When monoclinic CuZr (Cm, No. 8) ((010) biaxial strain, ε = +2%) is calculated with EAM (force field) (remark: doubtful: it relaxed to a cell whose proportions differ from the given one's by over 8%), the energy relative to the unstrained structure is 6.873 meV atom⁻¹ and the ⟨σ_∥⟩ (tension positive) is 2.972 GPa.
When trigonal AgIn (P3m1, No. 156) (under uniaxial strain of +1.6% in the [0001] direction, other dimensions fixed) is calculated with DFT (r2SCAN), the mean nearest-neighbor separation is 2.927 Å, the smallest first-neighbour distance of indium is 2.991 Å and the maximum distance from In to its first-shell neighbors is 3.292 Å.
When RbTlBi2O4 (C2) (-2% uniaxial strain along [100]) is calculated with DFT-PBE, the volume is 23.6 Å³/atom.
When a freestanding sheet of ZnPbCl6 is calculated with DFT-PBEsol, the E_vac − E_CBM is 6.15 eV.
When monoclinic HfCoIr2Si4 (Pm, No. 6) ((001) in-plane biaxial strain of +3%, no out-of-plane cell relaxation) is calculated with DFT-PBEsol, the mean nearest-neighbor separation is 2.386 Å, the smallest first-neighbour distance of cobalt is 2.256 Å and the maximum distance from Co to its first-shell neighbors is 2.385 Å.
When InGaO3 II is calculated with DFT-PBEsol, the static dielectric constant is 12.6.
We ran DFT (LDA) on alpha-Sr3P2O8 (R-3m) (+1.6% biaxial strain in the (0001) plane, other dimensions held) and found that its mean nearest-neighbor separation is 1.754 Å, its smallest first-neighbour distance of strontium is 2.393 Å and its maximum distance from Sr to its first-shell neighbors is 2.751 Å.
When tetragonal Sr2MnFeO6 (P4/mmm, No. 123) ((001) biaxial strain, ε = +0.75%) is calculated with DFT-PBE, the net magnetic moment μ is 0.68 μB per atom.
We ran DFT (r2SCAN) on CsKMgSe2 (P-4m2) and found that its Hill shear modulus is 8.61 GPa, its Hill-averaged Young's modulus is 23.26 GPa, its C11 is 34.73 GPa, its C12 is 23.91 GPa and its C13 is 17.37 GPa.
When rhombohedral GaB3SbN3 (R3m, No. 160) is calculated with PBE+D3 (remark: doubtful), the effective mass of electrons is 1.00 m₀.
When tetragonal Fe2CoNi (P4/mmm, No. 123) ((001) in-plane biaxial strain of -2.25%, no out-of-plane cell relaxation) is calculated with PET-OMat-S (machine-learned potential), the energy relative to the unstrained structure is 10.08 meV atom⁻¹ and the ⟨σ_∥⟩ (tension positive) is -4.162 GPa.
We ran MACE-MPA-0 (machine-learned potential) on rhombohedral LaSc2BiO6 (R32, No. 155) and found that its E_f is -3.05 eV/atom.
We ran DFT-PBE on HfTiN2 (P4/mmm) (+3% biaxial strain in the (001) plane) and found that its volume is 11.4 Å³/atom.
When trigonal Mg2ZnO3 (P-3m1, No. 164) (uniaxial strain ε = -1.6% along [0001]) is calculated with r2SCAN+D4 (remark: without LO-TO splitting), the highest-frequency Γ mode without LO–TO splitting is 645 cm-1.
When monoclinic TiTaGeSi3 (C2, No. 5) ((100) in-plane biaxial strain of -3.6%, no out-of-plane cell relaxation) is calculated with DFT-PBE, the theoretical electronic band gap is 0.00 eV.
When orthorhombic BiVSe4 (Cmcm, No. 63) is calculated with DFT (LDA), the E_f is -0.23 eV/atom.
When monoclinic NbW4 (C2/m, No. 12) is calculated with DFT-PBE, the DOS near E_F (about ±0.2 eV) is 0.399 states/eV per atom.
We ran DFT (LDA) on tetragonal germanium monoxide (P4/nmm, No. 129) (under 1 GPa pressure) and found that its theoretical minimum vertical band gap is 1.627 eV.
We ran DFT-PBE on a sheet of HfS2 (+2% uniaxial strain along a shortest lattice vector) and found that its IP is 6.42 eV.
When monoclinic GeCSi6 (Cm, No. 8) ((100) biaxial strain, ε = -3.6%) is calculated with PET-MAD-S 1.6 (machine-learned potential), the energy relative to the unstrained structure is 31.08 meV atom⁻¹ and the ⟨σ_∥⟩ (tension positive) is -7.797 GPa.
We ran DFT (LDA) on BaK2S2 (P-3m1) (remark: doubtful) and found that its directionally averaged hole effective mass (harmonic mean) is 2.421 m₀.
When Ti2TaVS8 (Cmm2) (+1.5% biaxial strain in the (100) plane) is calculated with DFT-PBEsol, the volume is 19.1 Å³/atom.
We ran PET-OMat-S (machine-learned potential) on rhombohedral Sn2Si3Ge5 (R3m, No. 160) ((11-20) biaxial strain, ε = -0.75%) and found that its energy relative to the unstrained structure is 1.082 meV atom⁻¹ and its ⟨σ_∥⟩ (tension positive) is -0.959 GPa.
We ran DFT (LDA) on cubic ZrW2 (Fd-3m, No. 227) and found that its DOS near E_F (about ±0.2 eV) is 0.465 states/eV per atom.